{"formula": "atomic F adsorbed on hydroxylated rutile SnO2(110), with 4.7 terminal OH and 4.7 bridging OH per nm²", "case": "0.78 adsorbates per nm²", "xc": "RPBE-D3//r2SCAN+rVV10", "remark": "not checked against measurements; depends on the slab's thickness; at best metastable, as a reacted form is lower in r2SCAN+rVV10", "ΔE_ads (negative means binding) [eV]": -1.25, "adsorption energy with respect to 1/2 F2(g) [eV]": -0.27}
{"formula": "stack of monoclinic HfO2(010) between TiN(001) electrodes", "xc": "LAK", "remark": "one small model of the interface", "net electron gain of the electrode per interface area, Bader partitioning [per nm²]": -1.00}
{"formula": "Si(100)-(2×1), with one H on each dimer atom", "case": "removal of one surface atom as SiH(g), 1.18 nm² cell", "xc": "rev-vdW-DF2//r2SCAN+rVV10", "remark": "not checked against measurements; an upper bound", "energy of removal at the most favourable site found, using surface ligands where any are needed [eV]": 6.48}
{"formula": "o-HfO2", "sg": "Pca21", "case": "La(Hf) center, most favourable atomic arrangement for each defect charge", "xc": "r2SCAN meta-GGA", "remark": "not checked against measurements", "relaxation volume ΔV_rel of the -1 charge state, Fermi energy at the valence band edge [Å3]": 14.5, "relaxation volume at charge -1, Fermi level at the bottom of the conduction band [Å3]": 12.7, "change in formation energy per unit tensile biaxial strain in the (001) plane for charge state -1 with the Fermi level at the valence band maximum [meV/%]": -276, "dE_f/dε (uniaxial stress ∥ [100], tensile ε > 0, q = -1, EF = E_VBM) [meV/%]": -59}
{"formula": "(100) HfF4", "case": "reaction Hf* + F* + Hacac(g) → Hf(acac)* + HF(g) at a top Hf atom (originally bonded to 6 F), surface area of 1.52 nm² per cell", "xc": "ωB97M-V//r2SCAN+rVV10", "remark": "not checked against measurements", "reaction energy of ligand uptake [eV]": -1.35}
{"formula": "a 4-atom Rh cluster on TiN(111), with a full layer of NH in the places of the next N", "case": "lowest flat-lying form", "xc": "r2SCAN+rVV10", "remark": "an idealized termination; the flat form isn't level", "shortest Rh-Rh bond length in the cluster [Å]": 2.38, "d_min to surface N [Å]": 1.97, "net atomic charge summed over the cluster, Bader method [e]": 0.52, "net Hirshfeld spin moment of the cluster [μB]": 0.0, "binding energy of the cluster to the surface, relative to the free cluster in the same frozen geometry (positive if bound) [eV]": 4.12}
{"formula": "amorphous phase of In-Ga-Zn-O with 2:1:2 cation stoichiometry", "case": "O atom (bonded to 1 In, 1 Ga and 1 Zn; to 2 In, 1 Ga and 1 Zn without the defect; 2.78 Å from the defect) at an O vacancy (charge +2; the missing O was bonded to 1 In and 3 Zn; nearest metals Zn at 1.8 Å, Zn at 2.7 Å, In at 3.1 Å, Zn at 3.5 Å and Ga at 3.6 Å)", "xc": "HSE06 on r2SCAN geometries", "remark": "such values missed their lab check; a learned potential made the glass; includes a lasting rearrangement of the glass", "electric quadrupole coupling constant C_Q of the O-17 nucleus [MHz]": 2.38}
{"formula": "SiO2 on Si0.75Ge0.25(110) pseudomorphic to Si", "case": "O atom (bonded to 2 Si at 1.60 to 1.61 Å with an angle of 166°; 2.5 Å from the defect's centre; 0.4 Å into the amorphous SiO2 from the interface) at interstitial O (charge 0; 0.3 Å into the Si0.75Ge0.25 from the interface) in a stack", "xc": "r2SCAN ΔSCF on HSE06 geometries", "remark": "atoms' shifts narrowly missed their lab check; one small model of the interface", "O 1s core-level shift relative to the same atom in the defect-free structure [eV]": 0.18}
{"formula": "the reaction SiCl2OCH(CH3)2* → CH3CH(CH3)O* + SiCl2* on Si-terminated C54-TiSi2(111)", "xc": "optB88-vdW//rev-vdW-DF2", "remark": "not checked against measurements", "ΔEr (each adsorbed species calculated separately) [eV]": 0.49}
{"formula": "a shorted capacitor of wurtzite GaN (0001) between MoSi2(110) electrodes", "case": "8 cation planes thick, tetragonal MoSi2 strained to fit the film, single domain", "xc": "r2SCAN+rVV10", "remark": "not checked against measurements; the electrode is strained by up to 5.8%; an electrode reconstructed; an interface reacted", "through-thickness electric field in the film (positive along P, negative against it) [MV/cm]": 3.6}
{"formula": "SiH3 adlayer on Si-terminated Mo5Si3(110)", "case": "in-plane cell area 1.01 nm²", "xc": "RPBE//rev-vdW-DF2", "remark": "not checked against measurements", "average formation energy per adsorbate at a coverage of 8.0 nm⁻², relative to gas-phase SiH4 and H2 [eV]": 0.11, "average formation energy per adsorbate at a coverage of 9.0 nm⁻², relative to gas-phase SiH4 and H2 [eV]": 0.29}
{"formula": "reaction PHF(g) + e⁻ → PH⁻(g) + F(g)", "xc": "PBE0-D3(BJ)//ωB97X-D3(BJ)", "remark": "not checked against measurements", "thermochemical onset at 0 K [eV]": 3.65}
{"formula": "Si-doped anatase TiO2 (1 Si replacing Ti per 8 f.u.)", "case": "(101) film at -2% biaxial strain, space group Cm, the ideal anatase cell's axes", "xc": "DFT-LDA", "remark": "not checked against measurements; includes local shifts around the defects", "polar displacement parallel to a averaged over titanium sites [Å]": 0.004, "mean polar displacement Δ_Ti along b [Å]": 0.000, "site-averaged Ti polar displacement δc [Å]": 0.009, "ionic contribution to the polarization based on formal charges [μC/cm²]": 1.7}
{"formula": "amorphous SiO2 on an amorphous InGaZnO4 substrate", "case": "Ga atom (bonded to 4 O at 1.81 to 1.88 Å; 0.7 Å into the amorphous InGaZnO4 from the interface) in a stack", "xc": "HSE06 hybrid DFT", "remark": "one small model of the interface", "IAO atomic charge of gallium in the electronic ground state [e]": 1.12}
{"formula": "atomic bromine adsorbed on molybdenum (111)", "xc": "detailed balance with unit sticking on RPBE//rev-vdW-DF2", "remark": "the same calculation in rev-vdW-DF2 missed its lab check on binding energies", "log10(k_des/s⁻¹) at 200 °C": -23.5, "log10(k_des/s⁻¹) at 300 °C": -17.0, "log10(k_des/s⁻¹) at 400 °C": -12.4}
{"formula": "Zn2SiO4 glass", "case": "reaction Si-O + HF → Si-F + H-O of one molecule with one Si-O bond, at one 1.65 Å bond selected for low product energy, attacked Si coordinated by 4 O, leaving O by 1 Si and 2 Zn, its other bonds at 119° and 123° to the breaking bond", "xc": "r2SCAN+rVV10", "remark": "this method missed its lab check on reaction energies; a learned potential made the glass; other bonds change too; the search is unsure in glasses with a metal; the molecule splits at another bond first", "energy of reaction from the separated gas molecule and glass, negative when energetically favored [eV]": -1.14}
{"formula": "wurtzite AlN with Zn on 12.5% of the cation sites and Ge on 12.5% of the cation sites", "case": "stress-free, one quasi-random Al36Zn6Ge6N48 cell", "xc": "r2SCAN+rVV10", "mean basal-plane Born effective charge of Al (⊥ c) [e]": 2.58, "mean transverse (Born) effective charge Z*T of Al for displacement and polarization along c [e]": 2.71, "mean basal-plane Born effective charge of Ge (⊥ c) [e]": 3.06, "mean transverse (Born) effective charge Z*T of Ge for displacement and polarization along c [e]": 3.22, "mean basal-plane Born effective charge of Zn (⊥ c) [e]": 1.78, "mean transverse (Born) effective charge Z*T of Zn for displacement and polarization along c [e]": 1.94}
{"formula": "CH3C(C)C(C)CH2* → CH2C(C)C(C)CH2* + H* on Ru(0001) precovered with 3.9 O/nm²", "case": "in-plane cell area 1.02 nm²", "xc": "rev-vdW-DF2", "remark": "not checked against measurements; the layer rearranges into a higher form than its reference, and a lower one may exist", "ΔEr (each adsorbed species calculated separately) [eV]": 0.26}
{"formula": "gas-phase dissociative ionization e⁻ + GaMe2(OSiH3) → GaMe2 + SiH3O⁺ (rearranged) + 2 e⁻", "xc": "CCSD(T)//ωB97X-D3(BJ)", "remark": "not checked against measurements", "thermochemical onset at 0 K [eV]": 11.22}
{"formula": "pristine CoSi2(111) terminated by a complete Si–Co–Si triple layer", "case": "N atom (bonded to H and 2 C) of intact adsorbed pyrrole, adsorbate coverage of 0.91 per nm²", "xc": "PBEsol ΔSCF on r2SCAN+rVV10 geometries", "remark": "its lab check passed, but had no case like this", "N 1s binding energy (referenced to the Fermi level, calibrated to one measured line) [eV]": 399.93}
{"formula": "amorphous InGaZnO4 cooled from the melt at 270 K/ps", "case": "O atom (bonded to 2 Ga and 1 Zn; 3.63 Å from the defect) at an O vacancy holding two H (charge +2; as one H on metal and a hydroxyl; the missing O was bonded to 2 In and 2 Zn; nearest metals Zn at 1.7 Å, Zn at 1.9 Å, In at 2.9 Å, In at 3.4 Å and Ga at 3.5 Å)", "xc": "LAK on r2SCAN geometries", "remark": "such values missed their lab check; a learned potential made the glass; includes a lasting rearrangement of the glass", "electric quadrupole coupling constant C_Q of the O-17 nucleus [MHz]": 5.27}
{"formula": "substitutional Ge impurity at a lattice site 2.2 Å beneath the (111) surface of Rh", "xc": "rev-vdW-DF2", "Ge height above the topmost atoms of the clean surface [Å]": -2.14, "deviation of the germanium atom from the regular lattice position [Å]": 0.01, "d_min(Ge–Rh) [Å]": 2.63, "atoms-in-molecules (AIM) charge of germanium [e]": 0.58, "maximal displacement magnitude among host atoms [Å]": 0.02}
{"formula": "amorphous Si2N2O functionalized with NH2 at 1.7/nm², OH at 3.4/nm² and NH at 3.4/nm²", "case": "reaction N-H* + Ge2H6 → N-GeH2(GeH3)* + H2, 1.18 nm² surface unit cell, gas-phase pressure of 10 Pa", "xc": "transition-state theory on rev-vdW-DF2//r2SCAN+rVV10", "remark": "this method missed its lab check on sticking probabilities; its edge-sharing tetrahedra may be unusually reactive; one patch of a glass that a learned potential made; the slab has a lower form; with estimated vibrations", "log10 of the site-normalised net rate (s⁻¹) at 150 °C, parallel reactions not considered": -16.5, "log10 of the site-normalised net rate (s⁻¹) at 250 °C, parallel reactions not considered": -13.5, "log10 of the site-normalised net rate (s⁻¹) at 350 °C, parallel reactions not considered": -11.4, "log10 of the site-normalised net rate (s⁻¹) at 450 °C, parallel reactions not considered": -9.9}
{"formula": "SiO2 on Si0.5Ge0.5(001) pseudomorphic to Si", "case": "O atom (bonded to 2 Si at 1.63 to 1.66 Å with an angle of 130°; 3.4 Å from the defect's centre; 0.8 Å into the amorphous SiO2 from the interface) at a Si dangling bond (backed by two Si and one Ge) (charge 0; spin moment 1 μB; 0.8 Å into the Si0.5Ge0.5 from the interface) in a stack", "xc": "PBEsol ΔSCF on HSE06 geometries", "remark": "atoms' shifts narrowly missed their lab check; one small model of the interface; the alloy is an ordered stand-in; the mean of any spin-split line", "ΔBE(O 1s) vs. the interior mean of defect-free amorphous SiO2 [eV]": -1.19}